Simulation summary

When YBrClI in P-1, triclinic is calculated with DD-PBE0, the calculated lowest direct bandgap is 4.229 eV.

We ran HSE06 on HfZr₃O₈ in I-42m, tetragonal ((100)-plane biaxial strain: +1.5%, cell clamped out of plane) and found that its calculated E_gap is 5.6 eV.

We ran GGA-PBEsol on Cd₃STe₂ in Imm2, orthorhombic and found that its harmonic mean of the directional hole effective masses is 0.146 m_0, its shear modulus (VRH average) is 14.97 GPa, its Young's modulus (Voigt–Reuss–Hill average) is 40.60 GPa, its ν_VRH is 0.356 and its aggregate compressional wave velocity VP is 3.449 km s⁻¹.

When ZrAgGa in P6₃/mmc, hexagonal (in the ZrCuGa lattice) is calculated with r²SCAN, the electronic density of states near the Fermi level (within about 0.2 eV) is 0.677 states/eV per atom.

We ran SG4 on Mg2SnTe4 in I-42m and found that its me* is 0.46 m_0.

When CsMg₂Ca₂As₃ in Pmmm, orthorhombic is calculated with r²SCAN, the harmonic mean of the directional hole effective masses is 0.866 m_0.

When HfSn₂S₂Se₄ in P3m1, trigonal is calculated with rev-vdW-DF2, the E_form is -0.8 eV/atom.

We ran LDA on Cd₂GaBiO₆ in R3, rhombohedral (remark: doubtful: it includes the strain energy of another functional's geometry) and found that its E_form is -1.4 eV/atom.